DFT results

zirconium silicate (ZrSiO4) (space group I4_1/amd), +2% biaxial strain in the (110) plane | hybrid DFT (HSE06) | theoretical band gap: 6.3 eV [experiment: unstrained ZrSiO4 (body-centred tetragonal, I41/amd): band gap = 6.5 eV (approximate experimental value)]